Calculations on the gas-phase reaction SiH3OC(CF3)(CHC(CF3)(O)) → SiH2OC(CF3)(CHC(CF3)(O)) + H with optB88-vdW//PBE0-D3(BJ) yield a reaction enthalpy at 298 K of 173.2 kJ mol⁻¹. Calculations on the gas-phase reaction Hf(CH3)2Cp2 + SiH3NHSiH3 → Hf(N(SiH3)2)(CH3)Cp2 + CH4 (second reactant: a molecular model of an imide bridge; surface modeled: silicon nitride) with PW6B95-D3(BJ)//ωB97X-D3(BJ) (remark: not checked against measurements) yield an enthalpy of reaction at 298 K of -132.0 kJ mol⁻¹. Calculations on the protolytic elimination of HF from AlF3 + N2H4 to form Al(NH2NH)F2 in the gas phase with CCSD(T)//ωB97X-D3(BJ) yield an enthalpy of reaction at 298 K of 66.0 kJ mol⁻¹. With PW6B95-D3(BJ)//ωB97X-D3(BJ), we obtain for the vapor-phase conversion of Rh(CH2CHCH2)(CO)2 into RhH(CH2CHCH2)(OH)(CO)2 via H2O oxidative addition (remark: the same calculation in ωB97M-V missed its lab check on transition metals' reaction enthalpies; a species has a lower, rearranged form) an enthalpy of reaction at 298 K of 110.2 kJ mol⁻¹.